First-principles data

Hf2PtNiSi2 (space group R3m), (11-20) face, 8.3 Å film / r²SCAN+rVV10 / electron affinity χ 3.99 eV
dreyerite (BiVO4), (100) face, 3.7 Å film / r²SCAN+D3(BJ)-ATM / electron affinity χ 4.04 eV
Li2ZrF6 (space group P-31m), (11-20) surface, 5.0 Å film / r2SCAN / electron affinity χ 2.01 eV
KHg2AlS4 (space group I222), (010) face, 11.2 Å film / HSE06 / electron affinity χ 3.87 eV
ordered AlP0.8As0.2 (space group Cm), (010) face, 3.9 Å film / TM / electron affinity χ 3.69 eV
HfZrS3Se (space group C2/m), 2D sheet, 5 layers / r²SCAN+rVV10 / electron affinity χ 5.32 eV
BaAs2Te2Se6 (space group P-1), (110) surface, 4.3 Å film / HSEsol / electron affinity χ 3.29 eV
ScBN2 (space group C2/m), (001) face, 14.6 Å film / r²SCAN+rVV10 / electron affinity χ 4.26 eV
BaVS3, (110)-oriented film, about 11 Å thick, with Te for the outermost S / HSE06 (remark: doubtful) / electron affinity χ 4.08 eV
SnPtSSe3 (space group Cm), 2D sheet, 1 layer / TASK (remark: doubtful) / electron affinity χ 4.54 eV
Hf3S4Se2 (space group P31m), sheet, 1 layer / HSE06+D3 / electron affinity χ 4.82 eV
tetragonal Sr2CoOsO6, (100) face, 11.0 Å film / r²SCAN+rVV10 (remark: doubtful: the run may have ended in a false, metastable or unconverged electronic or spin state) / electron affinity χ 4.55 eV